* amorphous In-Ga-Zn-O (In:Ga:Zn = 1:4:1), O atom (bonded to 2 In, 1 Ga and 1 Zn; 2.81 Å from the defect) at interstitial H (charge +1; as a hydroxyl; nearest metals Ga at 2.4 Å, Zn at 2.5 Å, In at 2.6 Å, In at 2.8 Å and Zn at 3.4 Å): r2SCAN meta-GGA (remark: such values missed their lab check; a learned potential made the glass) quadrupole coupling C_Q of ¹⁷O 3.82 MHz, field-gradient asymmetry η 0.49
* amorphous In-Ga-Zn-O (In:Ga:Zn = 1:1:4), O atom (bonded to 1 Ga and 3 Zn; to 1 In, 1 Ga and 2 Zn without the defect; 3.51 Å from the defect) at interstitial H (charge -1; as a hydroxyl; nearest metals Zn at 2.3 Å, Zn at 2.7 Å, Zn at 2.7 Å, Ga at 2.8 Å and In at 2.8 Å): LAK on r2SCAN geometries (remark: such values missed their lab check; a learned potential made the glass; metals trap two of the electrons, and in HSE06 such forms are almost never as stable as charge +1; includes a lasting rearrangement of the glass) quadrupole coupling C_Q of ¹⁷O -2.45 MHz
* Ga-Zn-O in the amorphous phase (Ga:Zn at. ratio 5:1), O atom (bonded to 2 Ga and 1 Zn; 3.68 Å from the defect) at interstitial H (charge -1; as a hydroxyl; nearest metals Zn at 2.3 Å, Ga at 2.3 Å, Ga at 2.4 Å, Ga at 2.7 Å and Ga at 3.0 Å): HSE06 on r2SCAN geometries (remark: such values missed their lab check; a learned potential made the glass; metals trap two of the electrons; includes a lasting rearrangement of the glass) quadrupole coupling C_Q of ¹⁷O 6.15 MHz
* In-Zn-O in the amorphous phase (In:Zn at. ratio 2:1), O atom (bonded to 3 In and 1 Zn; 2.66 Å from the defect) at an O vacancy (charge +2; the missing O was bonded to 1 In and 3 Zn; nearest metals Zn at 1.9 Å, Zn at 2.3 Å, Zn at 2.4 Å, In at 2.5 Å and In at 3.3 Å): r2SCAN meta-GGA (remark: such values missed their lab check; a learned potential made the glass) quadrupole coupling C_Q of ¹⁷O 1.75 MHz, field-gradient asymmetry η 0.53
* In-Ga-O in the amorphous phase (In:Ga at. ratio 1:5), O atom (bonded to 3 Ga; 2.80 Å from the defect) at an O vacancy with two H 4.2 and 7.2 Å away (charge +2; as one H on metal and a hydroxyl; the missing O was bonded to 3 Ga; the metals nearest to the vacant site are Ga at 1.9 Å, Ga at 2.2 Å, Ga at 2.3 Å, Ga at 3.0 Å and Ga at 3.0 Å): LAK on r2SCAN geometries (remark: such values missed their lab check; a learned potential made the glass) quadrupole coupling C_Q of ¹⁷O 4.71 MHz
* In-Ga-O in the amorphous phase (In:Ga at. ratio 3:1), O atom (bonded to 4 In; 2.98 Å from the defect) at interstitial H (charge -1; as a hydroxyl; nearest metals In at 2.6 Å, In at 2.6 Å, In at 2.7 Å, In at 2.7 Å and In at 3.1 Å): r2SCAN meta-GGA (remark: such values missed their lab check; a learned potential made the glass; metals trap two of the electrons, and in HSE06 such forms are almost never as stable as charge +1; includes a lasting rearrangement of the glass) quadrupole coupling C_Q of ¹⁷O 1.91 MHz, field-gradient asymmetry η 0.59
* amorphous In-Zn oxide (In:Zn = 1:2), O atom (bonded to 2 In and 2 Zn; 2.42 Å from the defect) at an O vacancy holding one H (charge -1; as H on metal; the missing O was bonded to 4 Zn; nearest metals Zn at 1.7 Å, Zn at 1.7 Å, Zn at 1.9 Å, Zn at 2.3 Å and Zn at 3.2 Å): LAK on r2SCAN geometries (remark: such values missed their lab check; a learned potential made the glass; it may ionize in a larger cell; metals trap two of the electrons, and in HSE06 such forms are almost never as stable as charge +1) quadrupole coupling C_Q of ¹⁷O 2.43 MHz
* In-Ga-O in the amorphous phase (In:Ga at. ratio 2:1), O atom (bonded to 2 In and 1 Ga; 3.77 Å from the defect) at an O vacancy holding one H (charge +1; as H on metal; the missing O was bonded to 4 In; nearest metals In at 2.0 Å, In at 2.2 Å, In at 2.3 Å, In at 2.6 Å and In at 3.6 Å): r2SCAN meta-GGA (remark: such values missed their lab check; a learned potential made the glass) quadrupole coupling C_Q of ¹⁷O -3.30 MHz, field-gradient asymmetry η 0.65
* Ga-Zn-O in the amorphous phase (Ga:Zn at. ratio 1:1), O atom (bonded to 1 Ga and 3 Zn; 3.15 Å from the defect) at an O vacancy (charge 0; the missing O was bonded to 3 Ga; nearest metals Ga at 1.5 Å, Ga at 1.9 Å, Ga at 2.1 Å, Zn at 3.2 Å and Zn at 3.6 Å): r2SCAN meta-GGA (remark: such values missed their lab check; a learned potential made the glass; includes a lasting rearrangement of the glass; the sign means little, as η is near 1) quadrupole coupling C_Q of ¹⁷O -2.01 MHz, field-gradient asymmetry η 0.95
* amorphous In-Zn oxide (In:Zn = 5:1), O atom (bonded to 2 In and 2 Zn at 1.93 to 2.16 Å), defect-free, quenched sample 7: HSE06 on r2SCAN geometries (remark: such values missed their lab check; a learned potential made the glass) quadrupole coupling C_Q of ¹⁷O 1.20 MHz
* amorphous In-Ga-Zn-O (In:Ga:Zn = 1:2:1), O atom (bonded to 4 In; 3.43 Å from the defect) at interstitial H (charge +1; as a hydroxyl; nearest metals Zn at 2.4 Å, Ga at 2.4 Å, In at 2.6 Å, In at 2.6 Å and In at 2.7 Å): HSE06 on r2SCAN geometries (remark: such values missed their lab check; a learned potential made the glass) quadrupole coupling C_Q of ¹⁷O -2.27 MHz
* amorphous In-Ga-Zn oxide (In:Ga:Zn = 3:1:1), O atom (bonded to 2 In and 1 Ga at 1.98 to 2.14 Å), defect-free, quenched sample 5: HSE06 on r2SCAN geometries (remark: such values missed their lab check; a learned potential made the glass) quadrupole coupling C_Q of ¹⁷O 5.80 MHz
* amorphous In-Ga-Zn-O (In:Ga:Zn = 5:1:3), O atom (bonded to 3 In; 3.62 Å from the defect) at an O vacancy (charge +2; the missing O was bonded to 2 In and 2 Zn; nearest metals In at 2.1 Å, Zn at 2.2 Å, In at 2.6 Å, Zn at 2.8 Å and In at 3.4 Å): r2SCAN meta-GGA (remark: such values missed their lab check; a learned potential made the glass) quadrupole coupling C_Q of ¹⁷O 5.72 MHz, field-gradient asymmetry η 0.25
* amorphous In-Ga-Zn oxide (In:Ga:Zn = 1:1:2), O atom (bonded to 1 In, 1 Ga and 2 Zn; 2.99 Å from the defect) at interstitial H (charge +1; as a hydroxyl; nearest metals Zn at 2.4 Å, Zn at 2.4 Å, Zn at 2.5 Å, In at 2.7 Å and Zn at 2.8 Å): HSE06 on r2SCAN geometries (remark: such values missed their lab check; a learned potential made the glass; includes a lasting rearrangement of the glass; the sign means little, as η is near 1) quadrupole coupling C_Q of ¹⁷O 1.58 MHz
* amorphous In-Zn oxide (In:Zn = 1:1), O atom (bonded to 3 In and 1 Zn at 2.02 to 2.44 Å), defect-free, quenched sample 7: r2SCAN meta-GGA (remark: such values missed their lab check; a learned potential made the glass) quadrupole coupling C_Q of ¹⁷O 2.94 MHz, field-gradient asymmetry η 0.33
* amorphous In-Ga-Zn-O (In:Ga:Zn = 4:2:3), O atom (bonded to 3 In; 3.07 Å from the defect) at an O vacancy holding one H (charge -1; as H on metal; the missing O was bonded to 1 In, 1 Ga and 2 Zn; nearest metals Ga at 1.7 Å, Zn at 1.9 Å, Zn at 1.9 Å, In at 2.6 Å and Ga at 3.2 Å): r2SCAN meta-GGA (remark: such values missed their lab check; a learned potential made the glass; metals trap two of the electrons, and in HSE06 such forms are almost never as stable as charge +1) quadrupole coupling C_Q of ¹⁷O 5.97 MHz, field-gradient asymmetry η 0.19
* amorphous In-Ga-Zn-O (In:Ga:Zn = 2:1:2), O atom (bonded to 3 In and 1 Ga at 1.87 to 2.35 Å), defect-free, quenched sample 6: HSE06 on r2SCAN geometries (remark: such values missed their lab check; a learned potential made the glass) quadrupole coupling C_Q of ¹⁷O -4.60 MHz
* amorphous Ga-Zn oxide (Ga:Zn = 1:2), O atom (bonded to 4 Zn; 3.06 Å from the defect) at interstitial H (charge -1; as H on metal; nearest metals Zn at 1.6 Å, Zn at 1.7 Å, Zn at 2.9 Å, Zn at 3.1 Å and Ga at 3.2 Å): r2SCAN meta-GGA (remark: such values missed their lab check; a learned potential made the glass; usually not the lowest form at this charge; the sign means little, as η is near 1) quadrupole coupling C_Q of ¹⁷O 2.56 MHz, field-gradient asymmetry η 0.93
* amorphous In-Ga-Zn-O (In:Ga:Zn = 10:1:1), O atom (bonded to 3 In and 1 Ga; 3.84 Å from the defect) at interstitial H (charge -1; as a hydroxyl; nearest metals In at 2.7 Å, In at 2.8 Å, In at 2.8 Å, In at 3.0 Å and In at 3.0 Å): r2SCAN meta-GGA (remark: such values missed their lab check; a learned potential made the glass; metals trap two of the electrons, and in HSE06 such forms are almost never as stable as charge +1; includes a lasting rearrangement of the glass) quadrupole coupling C_Q of ¹⁷O 3.00 MHz, field-gradient asymmetry η 0.17
* In-Ga-O in the amorphous phase (In:Ga at. ratio 1:2), O atom (bonded to 3 Ga; 3.11 Å from the defect) at an O vacancy (charge +2; the missing O was bonded to 3 Ga; nearest metals Ga at 1.9 Å, Ga at 2.2 Å, Ga at 2.6 Å, In at 2.8 Å and Ga at 3.1 Å): HSE06 on r2SCAN geometries (remark: such values missed their lab check; a learned potential made the glass; includes a lasting rearrangement of the glass) quadrupole coupling C_Q of ¹⁷O 4.92 MHz
* amorphous In-Ga-Zn-O (In:Ga:Zn = 1:3:2), O atom (bonded to 1 In, 1 Ga and 1 Zn; 3.35 Å from the defect) at interstitial H (charge -1; as H on metal; nearest metals Ga at 1.8 Å, In at 1.9 Å, Ga at 3.1 Å, Ga at 3.3 Å and Ga at 3.3 Å): LAK on r2SCAN geometries (remark: such values missed their lab check; a learned potential made the glass; usually not the lowest form at this charge; includes a lasting rearrangement of the glass) quadrupole coupling C_Q of ¹⁷O 4.63 MHz
* Ga-Zn-O in the amorphous phase (Ga:Zn at. ratio 2:1), O atom (bonded to 2 Ga and 1 Zn at 1.84 to 1.94 Å) (the 3rd highest in coupling of 3 such), defect-free, quenched sample 5: r2SCAN meta-GGA (remark: such values missed their lab check; a learned potential made the glass) quadrupole coupling C_Q of ¹⁷O 3.94 MHz, field-gradient asymmetry η 0.54
* In-Ga-O in the amorphous phase (In:Ga at. ratio 1:1), O atom (bonded to 3 In at 2.05 to 2.22 Å), defect-free, quenched sample 6: HSE06 on r2SCAN geometries (remark: such values missed their lab check; a learned potential made the glass) quadrupole coupling C_Q of ¹⁷O -4.16 MHz
* amorphous In-Zn oxide (In:Zn = 1:3), O atom (bonded to 1 In and 3 Zn at 1.94 to 2.16 Å), defect-free, quenched sample 6: HSE06 on r2SCAN geometries (remark: such values missed their lab check; a learned potential made the glass) quadrupole coupling C_Q of ¹⁷O -1.62 MHz